Computed values

crystal & symmetry & system & functional & result \\
\hline
MoRu & P-6m2 & +1.6% biaxial strain in the (0001) plane, other dimensions held & PBEsol & avg. NN distance rNN 2.725 Å; d_min(Mo–first shell) 2.725 Å; maximum first-shell bond length around molybdenum 2.783 Å \\
GaAl5Sb3As3 & Pm & +1.5% uniaxial strain along [001] & HSE06@PBE & computed band gap 1.1 eV \\
Ga2Al4As3Sb3 & Cm & - & PBE+D3(BJ) & electron band mass 0.08 m0 \\
TiRuIrAl & P4mm & +3.6% biaxial strain in the (110) plane, other dimensions held & PBEsol & strain energy 56.00 meV/atom; mean in-plane stress (negative in compression) 16.82 GPa \\